Computed values

DFT (PBEsol) predicts that intermetallic V5CuOs4 (P4/mmm, no. 123) has a density of electronic states g(E) within roughly 0.2 eV on either side of the Fermi level of 1.248 states/eV per atom, a VRH shear modulus G of 100.2 GPa, a polycrystalline Young's modulus (Hill) of 268.6 GPa, a C11 of 388.3 GPa, a C12 of 231.7 GPa and a C13 of 243.8 GPa.
hybrid DFT (HSE06) gives MgZn6S6Se (R3m, no. 160) a unit cell dimension a of 3.885 Å, a unit cell dimension c of 66.75 Å, a volumetric mass density of 3.928 g/cm3, an average nearest-neighbor distance of 2.362 Å, a shortest Mg nearest-neighbour distance of 2.406 Å and a longest Mg–neighbour distance in the first coordination sphere of 2.455 Å.
TASK gives silver aluminum disulfide (R3m, no. 160) an average electron effective mass of 0.26 m_0.
hybrid DFT (HSE06) gives magnesium tantalum sulfide (MgTa2S4) (Imm2, no. 44) (at 8 GPa) a mean atomic volume of 16.9 Å^3/atom.
hybrid DFT (HSE06) predicts that Pb2SnSTeSe (Cmcm) has a calculated lowest direct bandgap of 0.532 eV.
DFT (PBEsol) predicts that Na3Sc3Ga2N6 (P-6) (-0.8% biaxial strain in the (0001) plane) has a strain energy per atom of 1.098 meV/atom and an average of the two in-plane principal stresses (tension taken as positive) of -1.544 GPa.
DFT (r2SCAN) gives calcium pyroniobate (C2/m, no. 12) (+2% biaxial strain in the (001) plane) a longest O–neighbour distance in the first coordination sphere of 1.925 Å and an εzz (z normal to the (001) plane) of -2.443 %.
DFT-LDA predicts that CaSbO3 (C2/m, no. 12) has an average electron effective mass of 0.47 m_0.